Computed values

| Crystal | Symmetry | Case | Method | Remark | Result |
|---|---|---|---|---|---|
| Ru$_2$GaP | P2$_1$ | - | PET-OMAD-S (machine-learned potential) | without LO-TO splitting | top zone-centre optical mode 442 cm-1 |
| KYC$_4$ | C2/m | (0 1 0) slab, t$_{film}$ = 9.7 Å | PBE | - | computed E$_{gap}$ 2.45 eV |
| LaPtSi$_3$ | Fmm2 | - | r2SCAN | - | density of states within about 0.4 eV of the Fermi energy 0.277 states/eV per atom |
| Hf$_2$Zr$_2$C$_3$N | C2/m | with +0.8% equibiaxial strain parallel to (10-10) in the ordered crystal's frame | r2SCAN | - | density of states within about 0.4 eV of the Fermi energy 0.155 states/eV per atom |